formula; case; theory; remark; mean length of the stretching bonds [Å]; Cartesian force constant between the bond's two atoms (along the bond) [eV/Å²]; hydrogen-bond length from H to H [Å]
α-cristobalite SiO2(101) surface with 4.9 single silanol groups per nm²; band of the O-H stretch of hydrogen-bonded OH bonded to Si (one mode per cell) at the reacting site after the step O-Mo(NMe2)3* → O-MoH(NMe2)2* + MeN=CH2 (earlier: Mo(NMe2)4 binds at O-H and loses NMe2 as HNMe2), lateral cell size 1.6 nm²; r²SCAN+rVV10; the product may have lower forms; 0.978; 41.2; 1.59